DFT results

Task: estimate the r2SCAN result for Ba3ZrNb2O9 (P63/mmc, No. 194).
Answer: compression modulus 148 GPa

Q: What does r2SCAN give for CrWO4 (Cmmm, No. 65)?
A: The compression modulus is 245 GPa.